Computed values

We ran r2SCAN on an ordered alloy with Zn on 1 of 16 Mo sites in Mo (Im-3m) (neutral Mo15Zn cell of symmetry Pm-3m, in tension along [100], other stresses relaxed) and found that its length of the most stretched Mo–Mo bond at 0% tensile strain is 3.172 Å, its length of the most stretched Mo–Mo bond at 1% tensile strain is 3.206 Å, its length of the most stretched Mo–Mo bond at 2.5% tensile strain is 3.259 Å, its length of the most stretched Mo–Mo bond at 5% tensile strain is 3.348 Å, its length of the most stretched Mo–Mo bond at 7.5% tensile strain is 3.435 Å and its length of the most stretched Mo–Mo bond at 10% tensile strain is 3.520 Å.